Simulation summary

Within rev-vdW-DF2, Rh(C<sub>2</sub>H<sub>4</sub>)<sub>2</sub>(acac)/Rh(100) (acac: acetylacetonate) is found to have a d(C–H) in the adsorbate of 1.19 Å, a d<sub>max</sub>(Rh-O) within the adsorbate of 2.24 Å and a d<sub>max</sub>(C-O) within the adsorbate of 1.38 Å.
An In atom (with a share of the trapped electrons; neighbours O at 2.15, 2.17, 2.20, 2.21 and 2.39 Å; nearest metal In at 2.87 Å; 6.51 Å from the defect) at interstitial H (charge -1; as a hydroxyl; nearest metals Ga at 2.4 Å, Ga at 2.4 Å, In at 3.0 Å, In at 3.0 Å and Zn at 3.3 Å) in amorphous In-Ga-Zn oxide (In:Ga:Zn = 3:1:1) was studied in r2SCAN (remark: such values missed their lab check, which had only other elements; a learned potential made the glass; metals trap two of the electrons, and in HSE06 such forms are almost never as stable as charge +1; includes a lasting rearrangement of the glass), where its ¹¹⁵In quadrupolar coupling constant C_Q equals -108 MHz and its asymmetry parameter of the nuclear quadrupole interaction equals 0.60.